Calculated properties

At the r2SCAN with semicore states level, a Zn atom (bonded to 5 O at 1.91 to 2.22 Å) in amorphous In-Ga-Zn-O (In:Ga:Zn = 2:1:2) (defect-free, melt-quenched sample 6) (remark: such values missed their lab check; a learned potential made the glass) shows a ⁶⁷Zn quadrupole coupling constant (C_Q) of 29.5 MHz.

At the DFT-PBEsol level, Mn_6 cluster on the clean RuO2(110) surface (no reaction with the surface) (remark: the same calculation in r2SCAN+rVV10 missed its lab check; a larger cell may hold a lower, longer shape; rests on an intact structure that is metastable against reacting with the surface; the slab's magnetism may be an artefact) shows an energy of the non-flat (heaped or upright) geometry referenced to the flat-lying geometry of 0.63 eV.

At the DD-PBE0 on HSE06 geometries level, N on O's site next to Y on La's site in hexagonal La2O3 in P-3m1 (charge 0, spin 1/2, on the O site with 6 La at a mean 2.73 Å, about Cs symmetry, nucleus: Y with 6 O at 2.24 to 2.73 Å and 1 N at 2.69 Å, part of the defect, 2.69 Å from the atom with the most spin) shows an atomic spin population (Voronoi partitioning) of -0.002 electrons.

According to rev-vdW-DF2, the reaction AlH3(N(CH3)3)* → AlH2(N(CH3)3)* + H* on Al-terminated Al3Ta(110) precovered with 3.6 N(CH3)2 per nm² (surface cell area 1.4 nm²) (remark: this method missed its lab check on clean surfaces' barriers; the layer rearranges into a higher form than its reference, and a lower one may exist; any barrier to entering the layer is left out; only an estimate, as no saddle converged; the top lies below the separated reactants or products) has a transition-state energy referenced to the vapour-phase reactant of -0.60 eV.

At the r2SCAN ΔSCF on r2SCAN+rVV10 geometries level, a Ti atom (bonded to 4 F, and to 2 O of the surface) of intact adsorbed TiF4 on α-quartz SiO2(0001) surface at a geminal hydroxyl coverage of 9.7 nm⁻² (surface coverage 0.70 nm⁻²) (remark: its lab check passed, but had no case like this; its calibration, in a metal, may not carry over; less sure, as electrons probably drifted into a level that the hole pulls down; less sure for a transition metal in a compound) shows a Ti 2p3/2 core ionization energy (relative to the vacuum level of the surface with no adsorbate, calibrated using one experimental peak) of 465.22 eV.

At the r2SCAN+rVV10 level, a Si dangling bond (backed by three Si, a centre of the Pb family) near the interface of SiO2 on Si(110) (0.9 Å into the Si from interface 1, total charge 0, reaction: Si• + H2S → Si-SH + H) (remark: one path at one site in one model; the bonds that change differ from those named; the released atom ends up bonded, not free; not checked against measurements) shows an apparent activation energy relative to the separated neutral dangling bond and gas-phase H2S of 0.61 eV.

At the DD-PBE0 on HSE06 geometries level, Mg on Al's site next to Y on Al's site in α-Al2O3 in R-3c (charge 0, spin 1/2, about C1 symmetry, nucleus: Mg with 6 O at 1.90 to 2.30 Å, part of the defect, 2.3 Å from the atom with the most spin) (remark: the isotropic part lacks core polarization) shows a ²⁵Mg Fermi contact term a_iso of 3.33 MHz and a b(²⁵Mg) = (A∥ − a)/2 of -0.15 MHz.

At the BEEF-vdW on rev-vdW-DF2 geometries level, an ordered monolayer of the sulfonic acid C8H18O3S (R-SO3H → RSO3* + H*, R = octyl, H* on a surface anion) on unpassivated (110) face of rutile-structured SnO2 (3.11 molecules/nm², 2 per cell) (remark: this kind of calculation missed its lab check; sensitive to the slab's thickness; such changes were mostly too negative) shows a Φ_coated − Φ_uncoated (step in E_vac at zero band bending) of -1.21 eV.

At the ωB97M-V/SMD//B3LYP-D4 level, the aqueous-phase scission of the Si–Si bond in Si(OH)3-Si(OH)3 (a molecular model of silicon) by HF (explicit solvation by 3 further H2O, 1 mol dm⁻³ etchant, by an associative mechanism) (remark: this method missed its lab check) shows a Gibbs free energy of the reactant complex relative to the separated reactants at 25 °C of 23.4 kJ mol⁻¹, an activation free energy from the separated reactants to the first transition state (Si–F bond formation) at 25 °C of 51.3 kJ mol⁻¹, a relative free energy ΔG of the adduct IM1 at 25 °C (separated reactants taken as zero) of 39.1 kJ mol⁻¹, a relative Gibbs energy of TS2 (Si-Si cleavage, 25 °C, separated reactants = 0) of 79.5 kJ mol⁻¹, a ΔG of the second intermediate vs. separated reactants (bond broken, new group bound to the center, 25 °C) of 46.0 kJ mol⁻¹ and a Gibbs free energy of TS3 (2 H transfers) relative to the separated reactants at 25 °C of 58.5 kJ mol⁻¹.

At the r2SCAN+rVV10 level, the band of the symmetric Ir-O stretch of O bonded to C and Ir (mixed with the C-C stretch of CH3 bonded to C; one mode per cell) at the reacting site after the step Si-H* + Ir(acac)3 → Si-Ir(acac)2* + Hacac on hydrogen-terminated silicon (100)-(2×1) with one hydrogen atom at each end of every dimer (cell area 1.2 nm²) (remark: not checked against measurements; the product may have lower forms) shows an absolute IR intensity A per cell (E-field perpendicular to the surface) of 0.0 km/mol.

According to r2SCAN+rVV10, P21/c Hf0.25Zr0.75O2 with 6.25% of the cations replaced by Y, charge-balanced by O vacancies at 1.56% site concentration (unstressed, disorder represented by a single Zr23Hf7Y2O63 quasirandom cell) has a density (ρ) of 6.653 g/cm^3 and an effective polar phonon frequency ω_eff of 346 cm^-1.

According to DFT-PBEsol, the band of the O-H stretch of weakly hydrogen-bonded OH bonded to two Ir (one mode per cell) at the reacting site after the step Ru(EtCp)2 → C14H17Ru* + H* (Ru(EtCp)2 dissociates at a C-H bond of an ethyl's CH3) on Ir(111), with a quarter layer of O in fcc hollows (2×2) (cell area 1.0 nm²) (remark: not checked against measurements; the product may have lower forms) has an absolute IR intensity A per cell (E-field perpendicular to the surface) of 6.3 km/mol.

According to LAK with a full core hole on r2SCAN geometries, an O atom (neighbours Ga at 1.84 Å (which has 4 O), Ga at 1.85 Å (4 O), Zn at 1.98 Å (4 O)) in amorphous gallium-zinc oxide (1:1 Ga:Zn) (quenched, defect-free, sample ID 1, 1 eV broadening applied, energy calibrant: measured ZnO peak) (remark: such values missed their lab check; a learned potential made the glass) has an O K-edge onset energy (σ = 0.25 Mb) of 532.66 eV, an O K-edge XAS centroid (528–548 eV) of 538.73 eV, an oxygen K-edge absorption peak energy (1st of 3 peaks) of 534.7 eV, a position of the 2nd of 3 oxygen K-edge absorption peaks of 536.9 eV and an energy of the 3rd of 3 peaks in the O K-edge XAS spectrum of 545.8 eV.

According to ωB97M-V/SMD//B3LYP-D4, H3O⁺-assisted Si–C bond cleavage by HF in the low-k organosilicate cluster model Si(OSiH3)(OH)2-CH3 in aqueous solution (associative route in 1 M pre-associated etchant with 3 extra explicit solvent waters) (remark: this method missed its lab check; the change with temperature is unreliable) has a ΔG‡ at 80 °C (maximum rise in G from the reactants or any prior minimum) of 168.3 kJ mol⁻¹ and a log10 of the Eyring rate constant per bond (s⁻¹) at 80 °C and 1 M preassociated etchant of -12.0.

According to harmonic transition-state theory on rev-vdW-DF2, the reaction (CH3)2NNH2* → N(CH3)2* + NH2* on Mo(110) precovered with 10.7 NH per nm² (1.12 nm² cell) (remark: this method missed its lab check on clean surfaces' barriers; may be too fast, as any rise to the separated fragments isn't counted; further bonds break past the saddle) has a log10(k1/s⁻¹), forward step, T = 200 °C of 5.4, a log10(k1/s⁻¹), forward step, T = 300 °C of 6.6 and a log10(k1/s⁻¹), forward step, T = 400 °C of 7.4.

At the B2GP-PLYP-D3(BJ)//ωB97X-D3(BJ) level, the electron-attachment-induced fragmentation of vapor-phase MgCl(NiPr2) into Mg(NiPr2)⁻ and neutral Cl (remark: not checked against measurements) shows a minimum energy thermochemically required for the reaction at 0 K of 3.97 eV.

At the harmonic transition-state theory on r2SCAN+rVV10//rev-vdW-DF2 level, the elementary step CH2C(CH2)N* + * → CH2CN* + CH2* on Al-terminated NiAl(100) (remark: the same calculation in rev-vdW-DF2 missed its lab check on barriers) shows a log10(k1/s⁻¹), forward step, T = 200 °C of -12.7, a log10(k1/s⁻¹), forward step, T = 300 °C of -8.0, a log10(k1/s⁻¹), forward step, T = 400 °C of -4.7 and a log₁₀(k_−1/s⁻¹), reverse step, per site with θ = 1 for each reacting adsorbate, T = 300 °C of -3.5.

According to r2SCAN+rVV10, the reaction Si-CH3 + HBr → Si-Br + CH4 of one molecule with one Si-CH3 bond in hydrogenated amorphous silicon carbide (SiC:H) with 42% H (modelled as Si40C44H60) (at one 1.89 Å bond picked for a low product, with the attacked Si bonded to 4 C, and the leaving C to 3 H and 1 Si at angles of 104°, 109° and 122° to the bond, at the transition state) (remark: the glass is a bond-switching model; the highest of 2 saddles; a higher saddle may lie on the way) has a Bader charge on Si at the site of attack of 2.72 e, a Bader effective charge of the departing C atom of -0.64 e, a Bader charge q of the Br from the incoming molecule of -0.56 e and an AIM charge on the hydrogen atom being transferred of 0.25 e.

At the r2SCAN+rVV10 on rescaled rev-vdW-DF2 geometries level, Ru_Si defect 2.8 Å beneath the Si/Ti-terminated (131) surface of C54 TiSi2 (ruthenium atom shifts off its nominal site on relaxing, crystal axes a < b < c) (remark: the same calculation in rev-vdW-DF2 missed its lab check on pure metals) shows an E_f(Ru_Si) with respect to solid Ru and Si of 0.78 eV and a segregation energy relative to the equivalent site 4.6 Å below the surface (negative if this site is favored) of -0.65 eV.

At the DD-RSH-CAM level, Sc on the Mg site (Sc_Mg) in Zn7MgSe8 in F-43m (chemically ordered alloy) (remark: this method missed its lab check on levels) shows a FWHM at 300 K of the luminescence from hole capture by a centre of charge 0 of 0.30 eV.

At the LAK on r2SCAN geometries level, an O atom (bonded to 2 Ga and 2 Zn at 1.90 to 2.09 Å) in amorphous gallium-zinc oxide (1:2 Ga:Zn) (defect-free, melt-quenched sample 4) (remark: such values missed their lab check; a learned potential made the glass) shows a NQCC C_Q for ¹⁷O of 2.32 MHz.

According to DD-PBE0 on HSE06 geometries, O on As's site next to S on As's site in zinc-blende GaAs in F-43m (charge +1, spin 1/2, about Cs symmetry, nucleus: As with 4 Ga at 2.45 to 2.46 Å, 6.23 Å from the atom with the most spin, mean of 2 alike) (remark: this charge is never the stable one; rough, as it's sensitive to the k-mesh) has a quadrupole coupling constant e²qQ/h of ⁷⁵As of -7.46 MHz.

At the rev-vdW-DF2 level, the band of the antisymmetric deformation of CH3 bonded to C (2 modes per cell) at the reacting site after the step Pt(MeCp)Me3 → Pt(MeCp)Me2* + Me* on Ru(0001) + 1/4 ML O (hcp hollows, 2×2) (cell area 1.0 nm²) (remark: not checked against measurements; the product may have lower forms) shows an absolute IR intensity A per cell (E-field perpendicular to the surface) of 11 km/mol.

According to a collision-limit estimate on ωB97M-V//PBE0-D3(BJ), the gas-phase reaction VO(OiPr)3 → VO(OiPr)2 + OiPr (remark: not checked against measurements; unsure, as CCSD(T) disagrees) has an upper bound on log10(k∞/s⁻¹) at 200 °C of -16.2, an upper bound on log10(k∞/s⁻¹) at 300 °C of -9.6 and an upper bound on log10(k∞/s⁻¹) at 400 °C of -5.0.

According to DFT-r2SCAN, an In atom (with a share of the trapped electrons; neighbours O at 2.16, 2.19, 2.26, 2.29 and 2.35 Å; nearest metal In at 2.75 Å; 2.08 Å from the defect) at an O vacancy (charge 0; the missing O was bonded to 4 In; nearest metals In at 1.8 Å, In at 2.1 Å, In at 2.3 Å, In at 2.7 Å and Ga at 3.7 Å) in amorphous indium-gallium oxide (2:1 In:Ga) (remark: not checked against measurements; a learned potential made the glass; with the core hole its sign may differ) has an initial-state ΔBE(In 1s) vs. the In mean in the defect-free film of 0.17 eV and an initial-state In 1s core-level shift (CLS) from the same atom's binding energy in the pristine structure of 0.24 eV.

According to HSE06 ΔSCF on r2SCAN geometries, an O atom (neighbours Ga at 1.97 Å (which has 5 O), In at 2.24 Å (4 O), In at 2.24 Å (6 O), In at 2.28 Å (5 O); 2.61 Å from the defect) at an O vacancy (charge 0; the missing O was bonded to 3 In and 1 Ga; nearest metals In at 1.7 Å, In at 2.0 Å, Ga at 2.4 Å, In at 2.7 Å and In at 3.6 Å) in amorphous indium-gallium oxide (3:1 In:Ga) (remark: not checked against measurements; a learned potential made the glass) has an O 1s chemical shift in binding energy, referenced to the average of all O sites in the defect-free film of 0.26 eV.

At the r2SCAN+rVV10 level, a free-standing rutile (P42/mnm) TiO2(110) slab with 6 cation layers (2×1 in-plane supercell, bare slab, 2 Y replacing Ti plus 1 O vacancy in a 38 Å² cell, dopants in the film's middle layers) (remark: not checked against measurements) shows an average bond-vector change from doping in the 1-from-surface cation layer, both-face mean of 0.02 Å, an average bond-vector change from doping in the 2-from-surface cation layer, both-face mean of 0.10 Å and an average bond-vector change from doping in the 3-from-surface cation layer, both-face mean of 0.61 Å.

At the level of a mean-field microkinetic model on r2SCAN+rVV10//rev-vdW-DF2 (worse than guessing on published processes), thermal ALD of HfSi on Si-terminated HfSi(210) (axes b < c < a) from Hf(N(CH3)2)3Cp, then SiH4 (doses: 10 Pa for 2 s then 100 Pa for 10 s, with 5 s purges) (remark: this model missed its lab check; the model has no sink for the precursor's carbon, so any that stays limits growth; no growth of HfSi, with solid SiC favoured; that may be false, as this functional puts deposition too far uphill) shows a net Hf growth per cycle at 400 °C of 0.00 atoms/nm² and a net Si growth per cycle at 400 °C of 0.00 atoms/nm².

At the harmonic transition-state theory on rev-vdW-DF2 level, the reaction Ti(CH3)Cl3* → Ti(CH2)Cl3* + H* on Al-terminated γ-TiAl(110) precovered with 8.8 H per nm² (surface cell area 1.37 nm²) (remark: this method missed its lab check on clean surfaces' barriers; may be too fast, as any rise to the separated fragments isn't counted) shows a log10(k1/s⁻¹), forward step, T = 200 °C of 0.9, a log10(k1/s⁻¹), forward step, T = 300 °C of 3.0, a log10(k1/s⁻¹), forward step, T = 400 °C of 4.5 and a log10 γ (reaction probability per gas-phase collision with the surface, no blocking by the layer, 300 °C) of 0.0.

At the r2SCAN-D4//ωB97X-D3(BJ) level, gaseous MnCp(CO)2(NCMe) (name: (acetonitrile)dicarbonyl(cyclopentadienyl)manganese) (remark: not checked against measurements) shows a vertical ionization energy of 6.55 eV and an anion vertical detachment energy (anion consists of loosely bound fragments) of 2.30 eV.

At the r2SCAN + T-matrix level, interstitial H in zinc-blende GaSb in F-43m (charge -1) (remark: not checked against measurements; the defect's scattering is probably a little low; a charged defect's resonance can depend on the cell's size) shows a lowest resonant phonon-scattering frequency, sharp or broad, from the scattering phase shifts of 2.6 THz.

According to DFT-HSE06, W_i (within the layer) in free-standing single-layer WSi2N4 has a q at EF = E_VBM + Eg/2 of 0.00 e, an upper end of the range of stable charges of 1 e and a most negative stable charge state of -1 e.